According to r2SCAN meta-GGA, NbTa3O10 (#1) (ε_[100] = -3%, uniaxial) has an energy relative to the unstrained cell of 6.047 meV/atom and a uniaxial stress, positive in tension of -5.071 GPa.

According to PET-OMat-S (machine-learned potential), CuRuCaSi2 (#119) (biaxial ε_∥ = -1%, (001) plane) has an energy relative to the unstrained cell of 1.625 meV/atom and a mean in-plane stress, positive in tension of -1.597 GPa.

At the r2SCAN+D3(BJ) level, CF2OS (#14) (biaxial ε_∥ = -1.5%, (010) plane) shows an energy relative to the unstrained cell of 0.516 meV/atom and a mean in-plane stress, positive in tension of -0.381 GPa.

At the r2SCAN meta-GGA level, AgCaTeF (#129) (ε_[001] = +1%, uniaxial) shows an energy relative to the unstrained cell of 0.268 meV/atom and a uniaxial stress, positive in tension of 0.518 GPa.